ordered Ge0.5Si0.5C in P-6m2, uniaxial [11-20] strain of +1%, laterally clamped | rev-vdW-DF2 (remark: without LO-TO splitting) | top optical phonon 897 cm⁻¹
ReIr5 in Cmmm, +3% (001) biaxial strain | PBEsol (remark: without LO-TO splitting) | top optical phonon 187 cm⁻¹
Ta4Nb5 in P-3m1 | PBEsol (remark: without LO-TO splitting) | top optical phonon 202 cm⁻¹
TiTa3C2P2 in P3m1 | HSE06 (remark: without LO-TO splitting) | top optical phonon 663 cm⁻¹
Ga2In3As3Sb2 in Imm2 | PET-MAD-S 1.6 (machine-learned potential) (remark: without LO-TO splitting) | top optical phonon 247 cm⁻¹
SrRhZn in P-6m2 | vdW-DF (remark: without LO-TO splitting) | top optical phonon 195 cm⁻¹
SrH4O2BrCl in Cm | PBEsol (remark: without LO-TO splitting) | top optical phonon 3422 cm⁻¹
Ti2ZrNi in P4/mmm | r2SCAN (remark: without LO-TO splitting) | top optical phonon 254 cm⁻¹